Computed values

According to r²SCAN + spin-orbit coupling, p-type conduction in triclinic Cu2InAlSe3S (P1, #1) (remark: The undoped crystal's own electrons and holes change the coefficient by 10 μV/K or more up to 10¹⁹ per cm³ at 900 K, and the second set's often at heavier doping and lower temperature too. Those values hang on the gap, and on giving electrons and holes the same relaxation time. r2SCAN usually makes a gap too narrow. HSE06 gives these bands a gap of 1.55 eV) has a highest power factor over relaxation time (with a coefficient of at least 100 microvolt per K, 300 K) of 17 ×10¹⁰ W/(m K² s).
According to r²SCAN + spin-orbit coupling, holes in Ag2Mg2TeO6 (C2/m) has a highest power factor over relaxation time (300 K) of 7.8 ×10¹⁰ W/(m K² s), a highest power factor over relaxation time (600 K) of 18 ×10¹⁰ W/(m K² s) and a highest power factor over relaxation time (900 K) of 27 ×10¹⁰ W/(m K² s).